Calculated properties

r2SCAN predicts that an alpha-pentatantalum trisilicide(114) slab in I4/mcm has a specific surface energy of 2.69 J m-2.
r2SCAN+rVV10 predicts that the (101) face of Ba6Al2O8(O2) in I4/m has a specific surface energy of 0.61 J m-2.
r2SCAN predicts that a LaNiSi2(001) slab in Cmcm (non-spin-polarized) has a specific surface energy of 1.35 J m-2.
r2SCAN gives the (13-1) surface of Ti6C2N in C2/m a specific surface energy of 1.98 J m-2.
r2SCAN predicts that the (10-1) surface of Zn2Sn2As3P in C2 has a specific surface energy of 0.80 J m-2.
r2SCAN+rVV10 gives a CuAlGeTe4(100) slab in I-4 a specific surface energy of 0.48 J m-2.
r2SCAN gives a Na2Se2O7(100) slab in P-1 a specific surface energy of 0.17 J m-2.
r2SCAN predicts that an ordered Hg0.25Cd0.75O(230) slab in Pmn21 (remark: perhaps lowered by a distortion) has a specific surface energy of 0.77 J m-2.